One H atom captured by the C monovacancy in WC in P-6m2, No. 187 (6 W and 8 C around the hydrogen atom) was studied in r2SCAN+rVV10 on rescaled r2SCAN geometries (remark: not checked against measurements), where its interstitial H–vacancy binding energy without zero-point correction (positive = attractive) equals 0.27 eV and its trapping energy of interstitial hydrogen at the vacancy (positive if trapping is favourable, including r2SCAN zero-point energy) equals 0.44 eV.
Vacancy-trapped hydrogen in Rh in Fm-3m, No. 225 (H at a site neighboring 3 Rh) was studied in r²SCAN, where its interstitial H–vacancy binding energy without zero-point correction (positive = attractive) equals 0.49 eV and its vacancy trapping energy of interstitial hydrogen with zero-point correction (positive when trapping is favorable) equals 0.44 eV.
H trapped at a vacancy of N in TaN in P-6m2 (H next to 6 Ta and 2 N) was studied in r²SCAN (remark: not checked against measurements), where its interstitial H–vacancy binding energy without zero-point correction (positive = attractive) equals 0.45 eV and its vacancy trapping energy of interstitial hydrogen with zero-point correction (positive when trapping is favorable) equals 0.65 eV.
Within RPBE on rescaled r2SCAN geometries, H trapped at a vacancy of Ti in Ti2N in P42/mnm (H next to 3 Ti and 1 N) (remark: not checked against measurements) is found to have an interstitial H–vacancy binding energy without zero-point correction (positive = attractive) of 0.34 eV and a trapping energy of interstitial hydrogen at the vacancy (positive if trapping is favourable, including r2SCAN zero-point energy) of 0.36 eV.
Within r2SCAN+rVV10 on rescaled r2SCAN geometries, one H atom captured by the Ti monovacancy in TiSi2 in Fddd, No. 70 (2 Si and 1 Ti around the hydrogen atom) (remark: not checked against measurements) is found to have an interstitial H–vacancy binding energy without zero-point correction (positive = attractive) of 0.25 eV and a trapping energy of interstitial hydrogen at the vacancy (positive if trapping is favourable, including r2SCAN zero-point energy) of 0.29 eV.
Within PBEsol on rescaled r2SCAN geometries, H trapped at a vacancy of Ru in RuTi in Pm-3m (H next to 1 Ru and 4 Ti) (remark: not checked against measurements) is found to have an interstitial H–vacancy binding energy without zero-point correction (positive = attractive) of 0.92 eV and a trapping energy of interstitial hydrogen at the vacancy (positive if trapping is favourable, including r2SCAN zero-point energy) of 0.95 eV.
H trapped at a vacancy of Al in TiAl in P4/mmm (H next to 4 Ti) was studied in RPBE on rescaled r2SCAN geometries (remark: not checked against measurements; run without spin, though r2SCAN would give the crystal moments), where its interstitial H–vacancy binding energy without zero-point correction (positive = attractive) equals 0.64 eV and its trapping energy of interstitial hydrogen at the vacancy (positive if trapping is favourable, including r2SCAN zero-point energy) equals 0.63 eV.
Within PBEsol on rescaled r2SCAN geometries, one H atom captured by the Al monovacancy in AlMo3 in Pm-3n, No. 223 (H at a site neighboring 3 Mo) (remark: not checked against measurements) is found to have an interstitial H–vacancy binding energy without zero-point correction (positive = attractive) of 0.95 eV and a trapping energy of interstitial hydrogen at the vacancy (positive if trapping is favourable, including r2SCAN zero-point energy) of 1.00 eV.